| Formula | Symmetry | System | Functional | Remark | Result |
|---|---|---|---|---|---|
| BaMgPt2Al | I-4m2 | (100) surface, 6.4 Å film | DFT (PBEsol) | - | density of electronic states g(E) within roughly 0.2 eV on either side of the Fermi level 0.458 states/eV per atom |
| Ru2Co3Al5 | No. 123 | - | DFT-LDA | - | density of electronic states g(E) within roughly 0.2 eV on either side of the Fermi level 0.504 states/eV per atom |
| NiAl5 | No. 123 | (1 1 0) facet, 9.9 Å film | HISS | - | density of electronic states g(E) within roughly 0.2 eV on either side of the Fermi level 0.330 states/eV per atom |
| Mo2Ru4CuAl | No. 166 | (11-20) facet, 6.4 Å film | DFT (PBEsol) | - | density of electronic states g(E) within roughly 0.2 eV on either side of the Fermi level 0.870 states/eV per atom |
| V3Ru4Ni | No. 139 | (1 0 0) facet, 6.3 Å film | BEEF-vdW | - | density of electronic states g(E) within roughly 0.2 eV on either side of the Fermi level 1.218 states/eV per atom |
| Pt2NiCu3 | No. 141 | (0 0 1) facet, 16.5 Å film | r2SCAN meta-GGA | - | density of electronic states g(E) within roughly 0.2 eV on either side of the Fermi level 0.958 states/eV per atom |
| MnCoSe2 | P-4m2 | - | r2SCAN+rVV10 | - | density of electronic states g(E) within roughly 0.2 eV on either side of the Fermi level 0.768 states/eV per atom; Fermi-surface average of v_F 3.384 10⁵ m/s; spin polarisation near the Fermi level 1.45 %; maximum local spin moment 3.680 Bohr magnetons |
| Ta3Cr | P4/mmm | (110) surface, 6.7 Å film | r2SCAN meta-GGA | - | density of electronic states g(E) within roughly 0.2 eV on either side of the Fermi level 1.211 states/eV per atom |
| Zr2NbIn | - | (110) surface slab, about 12 Å thick, with Sn for the outermost In | rev-vdW-DF2 | - | density of electronic states g(E) within roughly 0.2 eV on either side of the Fermi level 1.188 states/eV per atom |
| Ti6C2N | No. 136 | (1 0 0) facet, 5.0 Å film | HISS | - | density of electronic states g(E) within roughly 0.2 eV on either side of the Fermi level 0.465 states/eV per atom |
| Co3Ag2Al | C2/m | (100) surface, 16.2 Å film | WC | doubtful: the cells may differ in a second way, such as a distortion that only some of them made, so their differences needn't come from the stated change | density of electronic states g(E) within roughly 0.2 eV on either side of the Fermi level 0.920 states/eV per atom; spin polarisation near the Fermi level -62.47 % |
| Mg3Si2 | No. 96 | (1 0 0) facet, 5.2 Å film | DFT (PBEsol) | - | density of electronic states g(E) within roughly 0.2 eV on either side of the Fermi level 0.329 states/eV per atom |
| V2Se3 | No. 8 | - | DFT (PBEsol) | - | density of electronic states g(E) within roughly 0.2 eV on either side of the Fermi level 0.665 states/eV per atom; shear modulus (VRH average) 42.43 GPa; Young's modulus (Voigt–Reuss–Hill average) 106.8 GPa; Poisson's ratio (Hill) 0.259; longitudinal wave velocity of the polycrystalline aggregate 4.543 km/s; polycrystalline transverse sound velocity 2.592 km/s |
| Pd4In3Al | No. 123 | (1 1 0) facet, 8.9 Å film | DFT (PBEsol) | - | density of electronic states g(E) within roughly 0.2 eV on either side of the Fermi level 0.394 states/eV per atom |
| Ti3Ir2Pd | No. 123 | - | MGGAC | - | density of electronic states g(E) within roughly 0.2 eV on either side of the Fermi level 1.050 states/eV per atom |
| Hf2RuAl3 | P63/mmc | (10-10) surface, 4.5 Å film | BEEF-vdW | - | density of electronic states g(E) within roughly 0.2 eV on either side of the Fermi level 1.098 states/eV per atom |
| TiCoAl2 | No. 166 | (11-20) facet, 5.5 Å film | DFT (PBEsol) | - | density of electronic states g(E) within roughly 0.2 eV on either side of the Fermi level 1.117 states/eV per atom; spin polarisation near the Fermi level -27.02 %; maximum local spin moment 1.022 Bohr magnetons |
| Ta5Mo4Co | - | (110) surface slab, about 9 Å thick, with Ru for the outermost Co | HSE06 hybrid DFT | - | density of electronic states g(E) within roughly 0.2 eV on either side of the Fermi level 0.507 states/eV per atom; spin polarisation near the Fermi level -0.47 %; maximum local spin moment 1.840 Bohr magnetons |
| L21 ScPd2Ga | - | (1 1 0) facet, 11.1 Å film | HSE06 hybrid DFT | - | density of electronic states g(E) within roughly 0.2 eV on either side of the Fermi level 0.450 states/eV per atom |
| Y2Fe3Al | P63/mmc | (10-10) surface, 4.5 Å film | vdW-DF2 | - | density of electronic states g(E) within roughly 0.2 eV on either side of the Fermi level 1.019 states/eV per atom; spin polarisation near the Fermi level -46.65 %; maximum local spin moment 2.281 Bohr magnetons |
| Zr5TiZn4 | P4/mmm | (110) surface, 6.9 Å film | optB88-vdW | - | density of electronic states g(E) within roughly 0.2 eV on either side of the Fermi level 1.187 states/eV per atom |
| Rh3Si | No. 140 | (1 0 1) facet, 8.6 Å film | HSEsol | - | density of electronic states g(E) within roughly 0.2 eV on either side of the Fermi level 0.530 states/eV per atom |
| Y2ZrAs3 | No. 139 | (1 0 0) facet, 8.0 Å film | DFT (PBEsol) | - | density of electronic states g(E) within roughly 0.2 eV on either side of the Fermi level 0.392 states/eV per atom |
| Sc2Ni2Si | C2/c | (010) surface, 7.5 Å film | HSE06 hybrid DFT | - | density of electronic states g(E) within roughly 0.2 eV on either side of the Fermi level 0.489 states/eV per atom |
| ScZr4In | Cmmm | (010) surface, 7.1 Å film | DFT-LDA | - | density of electronic states g(E) within roughly 0.2 eV on either side of the Fermi level 1.862 states/eV per atom |
| Sr2Pd2Bi3 | No. 12 | (1 0 0) facet, 10.6 Å film | v2-sregTM | - | density of electronic states g(E) within roughly 0.2 eV on either side of the Fermi level 0.277 states/eV per atom |
| La2PdAl6 | No. 164 | (10-10) facet, 10.5 Å film | DFT (PBEsol) | - | density of electronic states g(E) within roughly 0.2 eV on either side of the Fermi level 0.504 states/eV per atom |
| LaIrAl3 | No. 107 | (1 0 0) facet, 10.7 Å film | MGGAC | - | density of electronic states g(E) within roughly 0.2 eV on either side of the Fermi level 0.671 states/eV per atom |
| Fe8Al2Si | No. 12 | (1 0 0) facet, 5.0 Å film | DFT (PBEsol) | - | density of electronic states g(E) within roughly 0.2 eV on either side of the Fermi level 0.898 states/eV per atom; spin polarisation near the Fermi level -50.78 %; maximum local spin moment 2.514 Bohr magnetons |
| Ca3Pd2Sn3 | No. 12 | (0 1 0) facet, 9.2 Å film | r2SCAN meta-GGA | - | density of electronic states g(E) within roughly 0.2 eV on either side of the Fermi level 0.522 states/eV per atom |
| RhAu3Cu4 | C2/m | (100) surface, 10.0 Å film | DFT (PBEsol) | - | density of electronic states g(E) within roughly 0.2 eV on either side of the Fermi level 0.454 states/eV per atom |
| RuIr3Co | No. 12 | - | HSE06 hybrid DFT | - | density of electronic states g(E) within roughly 0.2 eV on either side of the Fermi level 0.610 states/eV per atom; spin polarisation near the Fermi level -2.33 %; maximum local spin moment 2.320 Bohr magnetons |